First-principles data

| formula | symmetry | system | functional | remark | result | lab value |
|---|---|---|---|---|---|---|
| ordered HfSn₀.₅Ge₀.₅O₄ | #65 | in the Hf₂TiGeO₈ lattice | MACE-MPA-0 (machine-learned potential) | - | bulk modulus 226 GPa | - |
| Sn2GeSe3 | C2/m | Immm order | r2SCAN meta-GGA | - | volume 25.5 Å³/atom | - |
| MoNb₂O₈ | #35 | - | PET-OMAD-S (machine-learned potential) | - | volume 14.0 Å³/atom | - |
| ZrS₂ (zirconium disulphide) | #227 | - | HSE06 hybrid DFT | doubtful: it includes the strain energy of another functional's geometry | formation energy -1.72 eV/atom | ZrS2 (α, P-3m1): formation enthalpy -577.39 kJ/mol (298 K) |